Calculated properties

Formula, Space group, System, Theory, "Distance from the V atom to its nearest neighbour, Si (charge 0) [Å]", Displacement of the V atom from the lattice site (charge 0) [Å], "Distance from the V atom to its nearest neighbour, Si (charge -1) [Å]", Displacement of the V atom from the lattice site (charge -1) [Å]
zinc-blende Ge0.5Si0.5, F-43m, substitutional vanadium on the germanium site, DD-RSH-CAM, 2.47, 0.30, 2.42, 0.14